First-principles data

## VIr3 (P63/mmc)
HSE results
mean density of states in a window of roughly ±0.4 eV centred on EF: 0.320 states/eV per atom
isotropic shear modulus μ (Hill approximation): 216.2 GPa
Hill Young's modulus EH: 543.4 GPa
elastic modulus C11: 693.4 GPa
elastic modulus C12: 212.8 GPa
elastic modulus C13: 197.9 GPa

## SrNi2Si2N (I4/mmm)
LDA results
mean density of states in a window of roughly ±0.4 eV centred on EF: 0.352 states/eV per atom

## AuRu2Sc3 (P4/mmm)
LDA results
mean density of states in a window of roughly ±0.4 eV centred on EF: 0.454 states/eV per atom

## Au2Nb (Cmcm), substitutional platinum on the gold site, 1 in 24
r²SCAN results
mean density of states in a window of roughly ±0.4 eV centred on EF: 0.534 states/eV per atom

## FeTa (Pm-3m)
r²SCAN results
mean density of states in a window of roughly ±0.4 eV centred on EF: 0.688 states/eV per atom
spin polarisation near the Fermi level: 51.51 %
largest local spin magnetic moment μ_spin: 1.578 μB

## RuMoTaTi (F-43m), substitutional tungsten on the molybdenum site, 1 in 8
r²SCAN results
mean density of states in a window of roughly ±0.4 eV centred on EF: 0.653 states/eV per atom

## HfZr3Se6Te2 (P3m1)
r²SCAN+D3(BJ) results
mean density of states in a window of roughly ±0.4 eV centred on EF: 0.188 states/eV per atom

## In4Rh (P2/m)
r²SCAN+SOC results
mean density of states in a window of roughly ±0.4 eV centred on EF: 0.464 states/eV per atom

## Mn3Cr2V4 (P-3m1), neutral vacancy on the vanadium sublattice (next to 3 Cr, 7 Mn and 4 V), 36-atom cell
GGA-PBEsol results
mean density of states in a window of roughly ±0.4 eV centred on EF: 0.748 states/eV per atom

## Ga2Pt2Rh (P-3m1), neutral antisite rhodium on the gallium sublattice, 45-atom cell
HSE results
mean density of states in a window of roughly ±0.4 eV centred on EF: 0.248 states/eV per atom

## ZnRh3La2P4 (P-4m2)
r²SCAN results
mean density of states in a window of roughly ±0.4 eV centred on EF: 0.358 states/eV per atom

## In6O (R-3m), substitutional fluorine on the oxygen site, 1 in 4
SG4 results
remark: doubtful
mean density of states in a window of roughly ±0.4 eV centred on EF: 0.433 states/eV per atom

## YLaMg (I4mm), substitutional indium on the magnesium site, 1 in 9
r²SCAN results
mean density of states in a window of roughly ±0.4 eV centred on EF: 1.176 states/eV per atom

## PdNiGe (P4/nmm)
LAK results
mean density of states in a window of roughly ±0.4 eV centred on EF: 0.207 states/eV per atom

## In6AsSb5 (Amm2), neutral antisite antimony on the indium sublattice (site 2 of 4), 24-atom cell
HSE results
remark: doubtful
mean density of states in a window of roughly ±0.4 eV centred on EF: 0.296 states/eV per atom

## Nb2C (P-3m1)
mBEEF results
mean density of states in a window of roughly ±0.4 eV centred on EF: 0.436 states/eV per atom